Simulation summary

pristine monoclinic HfO2(-111), one impact of a neutral 50 eV Ar atom, incident at 75° from the normal, on a line that passes 0.52 Å from O at the top and 1.84 Å from Hf 0.9 Å below the top, slab at 0 K, depths below the host's highest atom, negative above it; r2SCAN molecular dynamics (remark: one trajectory, not a mean); projectile dNN (t = 0.8 fs): 3.41 Å; projectile dNN (t = 5 fs): 3.40 Å; projectile dNN (t = 9.2 fs): 3.22 Å; projectile dNN (t = 13.4 fs): 3.01 Å; projectile dNN (t = 17.6 fs): 2.92 Å; projectile dNN (t = 21.7 fs): 2.98 Å
Si(100)-(2×1), with one Br on each dimer atom, one impact of a neutral 25 eV Ar atom, incident along the normal, aimed at a point 0.1 Å from the middle of the widest gap between the top atoms, on a line that passes 1.90 Å from Si 1.2 Å below the top and 0.15 Å from Si 2.5 Å below the top, slab at 0 K, depths below the host's highest atom, negative above it; r2SCAN molecular dynamics (remark: one trajectory, not a mean); projectile dNN (t = 1.2 fs): 3.89 Å; projectile dNN (t = 7.1 fs): 3.43 Å; projectile dNN (t = 13 fs): 3.04 Å; projectile dNN (t = 19 fs): 2.76 Å; projectile dNN (t = 25.1 fs): 2.62 Å; projectile dNN (t = 31.4 fs): 2.66 Å
amorphous SiO2 with 1.4 free OH groups per nm², one impact of a neutral 35 eV Ar atom, target at 0 K, bombarded at normal incidence, line of incidence 0.34 Å from O (0.6 Å below the surface) and 1.46 Å from Si (1.2 Å below), depth zero at the highest host atom, negative on the vacuum side; r2SCAN molecular dynamics (remark: one trajectory, not a mean; a learned potential made the glass); projectile dNN (t = 1 fs): 3.33 Å; projectile dNN (t = 6 fs): 2.68 Å; projectile dNN (t = 11 fs): 2.06 Å; projectile dNN (t = 16.5 fs): 1.59 Å; projectile dNN (t = 17.8 fs): 1.55 Å; projectile dNN (t = 25.4 fs): 2.00 Å
rearranged form of amorphous Si3N4 with NH2 and NH, one impact of a neutral 5 eV O atom, incident along the normal, on a line that passes 1.12 Å from N 4.2 Å below the top and 0.41 Å from Si 5.2 Å below the top, slab at 0 K, depths below the host's highest atom, negative above it; r2SCAN molecular dynamics (remark: one trajectory, not a mean; a learned potential made the glass); projectile dNN (t = 48.8 fs): 1.78 Å; projectile dNN (t = 56.3 fs): 1.32 Å; projectile dNN (t = 63.2 fs): 1.40 Å; projectile dNN (t = 67.4 fs): 1.51 Å; projectile dNN (t = 121.4 fs): 1.79 Å; projectile dNN (t = 193.4 fs): 1.48 Å
pristine molybdenum (110) surface, one impact of a neutral 50 eV Ar atom, polar angle of incidence 55°, impact parameters of 1.26 Å and 1.00 Å with respect to two first-layer Mo atoms, surface temperature 0 K, depth counted downward from the top host atom; r2SCAN molecular dynamics (remark: one trajectory, not a mean); projectile dNN (t = 26 fs): 2.32 Å; projectile dNN (t = 30.4 fs): 1.84 Å; projectile dNN (t = 40.1 fs): 1.86 Å; projectile dNN (t = 45.5 fs): 1.53 Å; projectile dNN (t = 51.7 fs): 1.94 Å; projectile dNN (t = 68.1 fs): 3.90 Å
amorphous Al2O3 bearing F, in a rearranged configuration, one impact of a neutral 25 eV Ar atom, θin = 0°, aimed 0.1 Å from the topmost atom, here F, along a line 0.07 Å from F 1.3 Å above the top and 0.98 Å from Al in the top level, surface at 0 K, depth below the host's top atom, negative if above; r2SCAN molecular dynamics (remark: one trajectory, not a mean; a learned potential made the glass); projectile dNN (t = 100.9 fs): 2.81 Å; projectile dNN (t = 142.9 fs): 2.62 Å; projectile dNN (t = 181.9 fs): 2.57 Å; projectile dNN (t = 237.7 fs): 3.03 Å; projectile dNN (t = 264.7 fs): 3.66 Å